Simulation summary

We ran r2SCAN+rVV10 on the reaction Zn-O + NH3 → Zn-NH2 + H-O of one molecule with one Zn-O bond in InGaZnO₄ in non-crystalline form (at one 1.95 Å bond picked for a low transition state and for a low product, with the attacked Zn bonded to 4 O, and the leaving O to 2 Zn, 1 Ga and 1 In at angles of 90°, 104° and 157° to the bond) (remark: a learned potential made the glass; other bonds change too) and found that its zero-point vibrational energy correction for the pre-reactive complex with respect to the separated molecule and glass is 0.14 eV.
When the reaction Si-CH3 + CH3OH → Si-OCH3 + CH4 of one molecule with one Si-CH3 bond in porous low-k organosilicate glass (SiCOH) with two methyl groups per three Si atoms (simulated as Si₂₇C₁₈O₄₅H₅₄) (attack on Si bonded to 3 O and 1 C, cleaving one 1.84 Å bond to C that carries 3 H and 1 Si, at 110°, 111° and 111° to that bond, site chosen for low TS energy) is calculated with r2SCAN+rVV10 (remark: the glass is a bond-switching model), the zero-point vibrational energy correction for the pre-reactive complex with respect to the separated molecule and glass is 0.04 eV, the ΔZPE‡ relative to the separated gas molecule and glass host is -0.07 eV and the vibrational zero-point term in the reaction energy (starting from the free molecule and the gas-free glass, ending with the by-product as free gas) is -0.02 eV.